First-principles data

crystal  space group  case  theory  frequency ω at which the normalized cumulative κL of 100 nm grains reaches 50% [cm⁻¹]  frequency ω at which the normalized cumulative κL of 100 nm grains reaches 90% [cm⁻¹]
high-temperature clinoenstatite (MgSiO3)  C2/c  at 600 K  r2SCAN  123  467
CuAsO₄  C2/m, #12  T/K = 300  r2SCAN+rVV10  154  334